Q: What does r²SCAN give for monoclinic (P21/c) HfO2 with Sc on 6.25% of the cation sites and compensating vacancies on 1.56% of the O sites (clamped to the polar phase's (001) plane at +1% biaxial strain, in its own lowest orientation, one quasi-random Hf30Sc2O63 cell) (remark: not checked against measurements)?
A: The mean static permittivity (at fixed strain) is 18.1, the static permittivity normal to the film (at fixed strain, with its long axis along the film's normal and its twofold axis in the film's plane) is 15.4, the mean optical permittivity is 4.53, the lowest principal static permittivity (at fixed strain) is 15.1, the middle principal static permittivity (at fixed strain) is 19.5 and the highest principal static permittivity (at fixed strain) is 19.8.

Task: estimate the r2SCAN+rVV10 result for monoclinic (P21/c) Hf0.5Zr0.5O2 with Ba on 3.12% of the cation sites and compensating vacancies on 1.56% of the O sites (clamped to the polar phase's (111) plane at +1% biaxial strain, in its own lowest orientation, one quasi-random Zr16Hf15BaO63 cell) (remark: not checked against measurements).
Answer: mean static permittivity (at fixed strain) 20.0, static permittivity normal to the film (at fixed strain, with its long axis at about 55° to the film's normal, its twofold axis at about 55° to the film's normal and the normal within its obtuse angle) 21.7, mean optical permittivity 4.88, lowest principal static permittivity (at fixed strain) 17.6, middle principal static permittivity (at fixed strain) 20.6 and highest principal static permittivity (at fixed strain) 21.9

Task: estimate the PBEsol result for tetragonal (P42/nmc) ZrO2 with Al on 6.25% of the cation sites and compensating vacancies on 1.56% of the O sites, with the dopants filling adjacent cation planes in turn, normal to the polar phase's b axis (stress-free, Zr30Al2O63 cell) (remark: the same calculation in r2SCAN+rVV10 missed its lab check).
Answer: mean static permittivity (at fixed strain) 35.8, lowest principal static permittivity (at fixed strain) 29.4, middle principal static permittivity (at fixed strain) 36.6 and highest principal static permittivity (at fixed strain) 41.5

Q: What does PBEsol give for Hf0.5Zr0.5O2 in the tetragonal P42/nmc phase (in-plane lattice fixed to the polar phase's (101) plane at -3% biaxial strain, most stable orientation of this phase, one Hf16Zr16O64 special quasirandom structure) (remark: the same calculation in r2SCAN+rVV10 missed its lab check; functionals disagree widely)?
A: The mean static permittivity (at fixed strain) is 39.6, the static permittivity normal to the film (at fixed strain, with its fourfold axis at about 45° to the film's normal) is 45.1, the lowest principal static permittivity (at fixed strain) is 17.9, the middle principal static permittivity (at fixed strain) is 40.0 and the highest principal static permittivity (at fixed strain) is 60.9.

Task: estimate the HSE06 result for ZrO2:(Ga,F) in the polar Pca2₁ phase, 6.25% cation-site Ga and 3.12% anion-site F (stress-free, Zr30Ga2O62F2 SQS supercell, one configuration).
Answer: mean static permittivity (at fixed strain) 24.7, static permittivity along the long axis a (at fixed strain) 20.5, static permittivity along b (at fixed strain) 26.5 and static permittivity along the polar axis c (at fixed strain) 27.2

Task: estimate the r2SCAN+rVV10 with PBEsol's Born charges and ε∞ result for rutile TiO2 with 1 Ti replaced by B and 1 interstitial hydrogen in a supercell of 8 formula units (lowest in energy of the configurations sampled, zero-stress P1 structure, undistorted rutile axes a ≤ b, monodomain at 0 K with strain held fixed) (remark: this method missed its lab check; the cell is polar, so this may be a frozen ferroelectric's response; undoped rutile TiO2 comes out much too soft).
Answer: mean static permittivity 77.7, static permittivity along a 75.6, static permittivity along b 86.2 and static permittivity along c 71.3

Task: estimate the r²SCAN result for monoclinic P21/c HfO2 doped with 6.25% Ce on the cation sites (in-plane lattice fixed to the polar phase's (001) plane at -3% biaxial strain, most stable orientation of this phase, one Hf30Ce2O64 special quasirandom structure) (remark: not checked against measurements).
Answer: mean static permittivity (at fixed strain) 17.7, static permittivity normal to the film (at fixed strain, with its long axis along the film's normal and its twofold axis in the film's plane) 15.4, mean optical permittivity 4.71, lowest principal static permittivity (at fixed strain) 15.0, middle principal static permittivity (at fixed strain) 18.4 and highest principal static permittivity (at fixed strain) 19.7

Q: What does PBEsol give for baddeleyite-type (P21/c) HfO2 with 3.12% of O sites left empty and no charge compensation of the vacancies (lattice-matched to the (001) plane of the polar phase at 0% biaxial strain, in its own lowest-energy orientation, Hf32O62 supercell) (remark: not checked against measurements)?
A: The mean static permittivity (at fixed strain) is 18.6, the static permittivity normal to the film (at fixed strain, with its long axis along the film's normal and its twofold axis in the film's plane) is 15.4, the mean optical permittivity is 5.52, the lowest principal static permittivity (at fixed strain) is 15.1, the middle principal static permittivity (at fixed strain) is 19.9 and the highest principal static permittivity (at fixed strain) is 20.8.

Task: estimate the HSE06 result for tetragonal (P42/nmc) HfO2 with Cd on 3.12% of the cation sites and compensating vacancies on 1.56% of the O sites (stress-free, one quasi-random Hf31CdO63 cell) (remark: the same calculation in r2SCAN+rVV10 missed its lab check; the tetragonal cell is distorted, and is tetragonal only on average; the cell is held, and may deform if free; linear only in small fields; functionals disagree widely).
Answer: mean static permittivity (at fixed strain) 31.7, lowest principal static permittivity (at fixed strain) 18.7, middle principal static permittivity (at fixed strain) 32.7 and highest principal static permittivity (at fixed strain) 43.7

Task: estimate the r2SCAN+rVV10 result for Hf0.5Zr0.5O2:Ca (6.25 cat%) in the monoclinic P21/c phase with compensating V_O on 3.12% of sites (in-plane lattice fixed to the polar phase's (111) plane at 0% biaxial strain, most stable orientation of this phase, one Hf15Zr15Ca2O62 special quasirandom structure) (remark: not checked against measurements; the monoclinic phase is strongly distorted).
Answer: mean static permittivity (at fixed strain) 23.3, static permittivity normal to the film (at fixed strain, with its long axis at about 55° to the film's normal, its twofold axis at about 55° to the film's normal and the normal within its acute angle) 21.0, mean optical permittivity 4.60, lowest principal static permittivity (at fixed strain) 16.6, middle principal static permittivity (at fixed strain) 22.4 and highest principal static permittivity (at fixed strain) 30.7

Task: estimate the LDA result for polar orthorhombic (Pca21) HfO2 with La on 6.25% of the cation sites and compensating vacancies on 1.56% of the O sites ((111) film at -1% biaxial strain, one quasi-random Hf30La2O63 cell) (remark: not checked against measurements).
Answer: mean static permittivity (at fixed strain) 21.5, static permittivity normal to the film (at fixed strain) 22.3, mean optical permittivity 5.14, static permittivity along the long axis a (at fixed strain) 19.4, static permittivity along b (at fixed strain) 23.0 and static permittivity along the polar axis c (at fixed strain) 22.1

Task: estimate the r²SCAN result for Mg:Hf0.5Zr0.5O2, tetragonal P42/nmc, 3.12% cation-site substitution with 1.56% compensating and 3.12% additional uncompensated O-site vacancies (stress-free, Zr16Hf15MgO61 SQS supercell, one configuration) (remark: the same calculation in r2SCAN+rVV10 missed its lab check; the tetragonal cell is distorted, and is tetragonal only on average; the cell is held, and may deform if free).
Answer: mean static permittivity (at fixed strain) 39.8, lowest principal static permittivity (at fixed strain) 20.7, middle principal static permittivity (at fixed strain) 38.4 and highest principal static permittivity (at fixed strain) 60.1

Q: What does PBEsol give for Hf0.5Zr0.5O2:In (12.5 cat%) in the monoclinic P21/c phase with compensating V_O on 3.12% of sites (stress-free, Hf14Zr14In4O62 SQS supercell, one configuration)?
A: The mean static permittivity (at fixed strain) is 18.6, the lowest principal static permittivity (at fixed strain) is 16.0, the middle principal static permittivity (at fixed strain) is 18.9 and the highest principal static permittivity (at fixed strain) is 21.0.

Task: estimate the PBEsol result for Ti-site-substituted CaTiO3 in the perovskite structure (1 Sn per 8 f.u.) (stress-free, space group P1, pseudocubic axes a ≤ b ≤ c, single domain at 0 K and fixed strain) (remark: the same calculation in r2SCAN+rVV10 missed its lab check; functionals disagree on how polar it is; the cell is polar, so this may be a frozen ferroelectric's response; r2SCAN+rVV10 overestimates undoped CaTiO3's permittivity).
Answer: mean static permittivity 159, static permittivity along a 191, static permittivity along b 147 and static permittivity along c 139

Q: What does PBEsol give for baddeleyite-type (P21/c) Hf0.25Zr0.75O2 with 3.12% of O sites left empty and no charge compensation of the vacancies (stress-free, Zr24Hf8O62 SQS supercell, one configuration) (remark: not checked against measurements)?
A: The mean static permittivity (at fixed strain) is 20.5, the mean optical permittivity is 5.98, the lowest principal static permittivity (at fixed strain) is 16.6, the middle principal static permittivity (at fixed strain) is 21.4 and the highest principal static permittivity (at fixed strain) is 23.4.

Task: estimate the r2SCAN+rVV10 with PBEsol's Born charges and ε∞ result for rutile TiO2 with 1 Hf for Ti in 8 formula units (stress-free, space group C2/m, the ideal rutile cell's axes a ≤ b, single domain at 0 K and fixed strain) (remark: this method missed its lab check; undoped rutile TiO2 comes out much too soft).
Answer: mean static permittivity 199, static permittivity along a 176, static permittivity along b 176 and static permittivity along c 245

Q: What does r2SCAN+rVV10 give for HfO2:Gd (6.25 cat%) in the monoclinic P21/c phase with compensating V_O on 1.56% of sites (in-plane lattice fixed to the polar phase's (001) plane at -1% biaxial strain, most stable orientation of this phase, one Hf30Gd2O63 special quasirandom structure) (remark: not checked against measurements)?
A: The mean static permittivity (at fixed strain) is 16.7, the static permittivity normal to the film (at fixed strain, with its long axis along the film's normal and its twofold axis in the film's plane) is 14.5, the mean optical permittivity is 4.55, the lowest principal static permittivity (at fixed strain) is 14.2, the middle principal static permittivity (at fixed strain) is 17.6 and the highest principal static permittivity (at fixed strain) is 18.2.

Task: estimate the LDA result for anatase TiO2 co-doped with 2 Al on Ti and 2 F on O sites per 8 formula units (lowest-energy config. found, stress = 0, SG P2221, ideal anatase axes, a ≤ b, single domain, const. strain, T = 0 K) (remark: the same calculation in r2SCAN+rVV10 missed its lab check).
Answer: mean static permittivity 28.1, static permittivity along a 34.9, static permittivity along b 34.9 and static permittivity along c 14.3

Q: What does LDA give for rutile TiO2 with 1 Ca for Ti and 2 F for O in 16 formula units (lowest arrangement found, stress-free, space group P1, the ideal rutile cell's axes a ≤ b, single domain at 0 K and fixed strain) (remark: the same calculation in r2SCAN+rVV10 missed its lab check; the rutile cell can't hold a distortion that may lower it; the cell is polar, so this may be a frozen ferroelectric's response; undoped rutile TiO2 comes out much too soft)?
A: The mean static permittivity is 231, the static permittivity along a is 184, the static permittivity along b is 174 and the static permittivity along c is 336.

Q: What does r²SCAN give for polar orthorhombic (Pca21) Hf0.5Zr0.5O2 with Bi on 12.5% of the cation sites and compensating vacancies on 3.12% of the O sites (stress-free, one quasi-random Hf14Zr14Bi4O62 cell)?
A: The mean static permittivity (at fixed strain) is 26.9, the static permittivity along the long axis a (at fixed strain) is 22.9, the static permittivity along b (at fixed strain) is 27.7 and the static permittivity along the polar axis c (at fixed strain) is 30.0.

Task: estimate the LDA result for HfO2:Ca (3.12 cat%) in the monoclinic P21/c phase with compensating V_O on 1.56% of sites (in-plane lattice fixed to the polar phase's (001) plane at +2% biaxial strain, most stable orientation of this phase, one Hf31CaO63 special quasirandom structure) (remark: not checked against measurements).
Answer: mean static permittivity (at fixed strain) 17.1, static permittivity normal to the film (at fixed strain, with its long axis in the film's plane and its twofold axis in the film's plane) 19.4, mean optical permittivity 4.90, lowest principal static permittivity (at fixed strain) 14.4, middle principal static permittivity (at fixed strain) 17.4 and highest principal static permittivity (at fixed strain) 19.5

Q: What does LDA give for SrTiO3 perovskite ((110) film clamped to the lattice of BaSnO3, space group Cc, pseudocubic axes a ≤ b, single domain at 0 K and fixed strain) (remark: the same calculation in r2SCAN+rVV10 missed its lab check; the cell is polar, so this may be a frozen ferroelectric's response; omits the quantum motion that keeps real SrTiO3 non-polar)?
A: The mean static permittivity is 48.5, the static permittivity normal to the film is 43.8, the static permittivity along a is 54.1, the static permittivity along b is 54.1 and the static permittivity along c is 37.3.

Q: What does LDA give for tetragonal (P42/nmc) HfO2 with Y on 3.12% of the cation sites, Gd on 3.12% of the cation sites and compensating vacancies on 1.56% of the O sites (stress-free, one quasi-random Hf30YGdO63 cell) (remark: the same calculation in r2SCAN+rVV10 missed its lab check; functionals disagree widely)?
A: The mean static permittivity (at fixed strain) is 42.3, the lowest principal static permittivity (at fixed strain) is 21.8, the middle principal static permittivity (at fixed strain) is 48.7 and the highest principal static permittivity (at fixed strain) is 56.3.

Q: What does LDA give for HfO2:In (6.25 cat%) in the monoclinic P21/c phase with compensating V_O on 1.56% of sites (in-plane lattice fixed to the polar phase's (111) plane at +2% biaxial strain, most stable orientation of this phase, one Hf30In2O63 special quasirandom structure) (remark: not checked against measurements)?
A: The mean static permittivity (at fixed strain) is 18.2, the static permittivity normal to the film (at fixed strain, with its long axis at about 55° to the film's normal, its twofold axis at about 55° to the film's normal and the normal within its obtuse angle) is 18.7, the mean optical permittivity is 5.10, the lowest principal static permittivity (at fixed strain) is 15.5, the middle principal static permittivity (at fixed strain) is 19.1 and the highest principal static permittivity (at fixed strain) is 20.0.